According to r²SCAN, orthorhombic Sr$_{2}$CdO$_{3}$ in Immm, orthorhombic has a calculated bandgap of 1.11 eV. At the r2SCAN+D3(BJ)+SOC level, monoclinic Ta$_{2}$WMo$_{2}$Si$_{3}$ in C2/c, monoclinic shows a density of states N(E) averaged over approximately E$_{F}$ ± 0.4 eV of 0.464 states/eV per atom.